| formula | system | method | remark | result |
|---|---|---|---|---|
| non-crystalline Ta2O5 with 4.7 surface OH groups per square nanometer | reaction MoCl5 → MoCl4* + Cl* at a full inhibitor layer of butanethiol (bound by BuSH + OH* → C4H9S* + H2O; 3.1 per nm²), less one molecule per cell,, surface cell area 1.27 nm², p = 10 Pa | transition-state theory on HSE06-D3(BJ)//r2SCAN+rVV10 | not checked against measurements; from a constrained structure, not a true saddle; in the adsorbed product the ligand only bridges to the surface; no saddle was found; one patch of a glass that a learned potential made; other bonds change too; the inhibitors move aside, over an unknown barrier; the product can fall back, so it assumes a further step that takes 1 s; the slab has a lower form; with estimated vibrations | log10 of the net rate per site in s⁻¹, ignoring competing reactions (400 °C) 3.4; log10 of the net rate per site in s⁻¹, ignoring competing reactions (550 °C) 0.4 |
| non-crystalline SiO2 with 4.1 surface OH groups per square nanometer | reaction O-H* + Ru(EtCp)2 → O-Ru(EtCp)* + EtCpH (Ru(EtCp)2 = bis(ethylcyclopentadienyl)ruthenium) at a full inhibitor layer of hexamethyldisilazane (bound by SiMe3(NHSiMe3) + H* → SiC3H9* + SiC3H11N; 2.8 per nm²), less one molecule per cell,, surface cell area 1.45 nm², p = 10 Pa | transition-state theory on r2SCAN+rVV10 | not checked against measurements; one patch of a glass that a learned potential made; the slab has a lower form; with estimated vibrations | log10 of the rate constant of desorption of the gaseous product in s⁻¹ (250 °C) 9.3 |
| bare CoSi2(111), ending in a Si-Co-Si trilayer | reaction Hf(NMe2)4 → Hf(NMe2)3* + NMe2* (Hf(NMe2)4 = tetrakis(dimethylamido)hafnium) at a full inhibitor layer of butanethiol (bound by BuSH → C4H9S* + H*; 3.6 per nm²), 1.10 nm² cell, gas at 10 Pa | transition-state theory on r2SCAN+rVV10 | not checked against measurements; a surface atom is drawn up, over an unknown barrier; from a constrained structure, not a true saddle; with estimated vibrations | log10 of the prefactor of the reaction from the adsorbed state in s⁻¹ (250 °C) 7.4; log10 of the rate constant of the reaction from the adsorbed state in s⁻¹ (250 °C) -43.3 |
| bare W(110) slab | bis(acetylacetonato)dioxomolybdenum adsorbed on a full inhibitor layer of aniline (bound by aniline → C6H6N* + ½ H2; 2.7 per nm²), less one molecule per cell,, 1.48 nm² periodic slab model | transition-state theory on optB88-vdW//r2SCAN+rVV10 | not checked against measurements; with estimated vibrations | Arrhenius activation energy of molecular desorption (250 °C) 4.69 eV; log10 of the rate constant of molecular desorption in s⁻¹ (150 °C) -33.0; log10 of the rate constant of molecular desorption in s⁻¹ (250 °C) -22.3; log10 of the rate constant of molecular desorption in s⁻¹ (350 °C) -15.0 |
| bare Ru(10-10) slab | reaction Ru(EtCp)2 → Ru(EtCp)* + EtCp* (Ru(EtCp)2 = bis(ethylcyclopentadienyl)ruthenium) at a full inhibitor layer of aniline (bound by aniline → C6H6N* + ½ H2; 3.3 per nm²), surface cell area 0.92 nm², p = 10 Pa | transition-state theory on rev-vdW-DF2//r2SCAN+rVV10 | not checked against measurements; crowded by its periodic images; from a constrained structure, not a true saddle; its electronic state is in doubt; r2SCAN+rVV10's magnetism here may be an artefact; the inhibitors move aside, over an unknown barrier; with estimated vibrations | log10 of the rate constant of the reaction from the adsorbed state in s⁻¹ (250 °C) -39.1 |
| amorphous InGaZnO4 with 6.9 OH per nm² | reaction Ru(dmbd)(CO)3 → RuC9H10O3* (in which its C bonds to the surface's O; Ru(dmbd)(CO)3 = tricarbonyl(2,3-dimethylbutadiene)ruthenium), 1.16 nm² cell, gas at 10 Pa | transition-state theory on HSE06-D3(BJ)//r2SCAN+rVV10 | r2SCAN+rVV10 missed its lab check on sticking probabilities; one patch of a glass that a learned potential made; the product can fall back, so it assumes a further step that takes 1 s; the slab has a lower form; with estimated vibrations | log10 of the net rate per site in s⁻¹, ignoring competing reactions (150 °C) -7.4; log10 of the net rate per site in s⁻¹, ignoring competing reactions (250 °C) -8.9; log10 of the net rate per site in s⁻¹, ignoring competing reactions (350 °C) -10.0; log10 of the net rate per site in s⁻¹, ignoring competing reactions (450 °C) -10.7 |
| non-crystalline HfO2 with 6.7 surface OH groups per square nanometer | reaction O-[C3H9Si]* + GaMe3 → O-GaMe2* + [C3H9Si]Me (GaMe3 = trimethylgallium) at a full inhibitor layer of (dimethylamino)trimethylsilane (bound by SiMe3(NMe2) + H* → SiC3H9* + C2H7N; 2.5 per nm²), less one molecule per cell,, surface cell area 1.19 nm², p = 10 Pa | transition-state theory on optB88-vdW//r2SCAN+rVV10 | not checked against measurements; one patch of a glass that a learned potential made; with estimated vibrations | log10 of the net rate per site in s⁻¹, ignoring competing reactions (150 °C) -17.7; log10 of the net rate per site in s⁻¹, ignoring competing reactions (250 °C) -14.8; log10 of the net rate per site in s⁻¹, ignoring competing reactions (350 °C) -12.8 |
| bare Ir(111) slab | reaction MoO2Cl2 → MoO2Cl* + Cl* at a full inhibitor layer of (dimethylamino)trimethylsilane (bound by SiMe3(NMe2) → SiC5H14N* + ½ H2; 1.9 per nm²), less one molecule per cell,, 1.59 nm² periodic slab model | rev-vdW-DF2//r2SCAN+rVV10 | not checked against measurements | transition-state energy (relative to the separated reactants) -2.04 eV; shift of the transition-state energy by the inhibitor (inhibited less uninhibited surface, each at its best site) -0.21 eV; reaction energy (from the separated reactants to the adsorbed products) -2.17 eV |